Computed values

Pt atom at the [1-210]-axis symmetric tilt grain boundary on the (10-12) plane of hcp Ru, one solute per 0.69 nm² of boundary area | r2SCAN meta-GGA (remark: not checked against measurements) | surface segregation energy from a substitutional site in bulk Ru, solute left at its as-cleaved site (negative if bound): -0.44 eV